Computed values

According to PET-OMat-S (machine-learned potential), GaSb6P2As5 (space group R3m) has a frequency of the lowest Γ-point optical mode (negative values denote imaginary frequencies) of 25.13 cm-1.
At the DFT-PBEsol level, Cd2Mg2STe3 (space group Cm) (-1.2% biaxial strain in the (001) plane) shows a frequency of the lowest Γ-point optical mode (negative values denote imaginary frequencies) of 30.23 cm-1.
According to DFT-PBEsol, Al3La2Pt (space group R-3m) (at 1 GPa) has a frequency of the lowest Γ-point optical mode (negative values denote imaginary frequencies) of 84.86 cm-1.
According to DFT-PBEsol, CHfSeZr (space group R3m) has a frequency of the lowest Γ-point optical mode (negative values denote imaginary frequencies) of 151.5 cm-1.